Calculated properties

* tetragonal rutile tin(IV) oxide, Cd substitutional on Sn (Cd_Sn), charge 0, spin 1, about D2h symmetry, nucleus: Sn with 6 O at 2.06 Å, 7.07 Å from the atom with the most spin, mean of 2 alike: DD-PBE0 on HSE06 geometries (remark: the isotropic part lacks core polarization) a_iso(¹¹⁹Sn) 24.1 MHz, ¹¹⁹Sn dipolar hyperfine coupling T (A∥ = a_iso + 2T) -1.64 MHz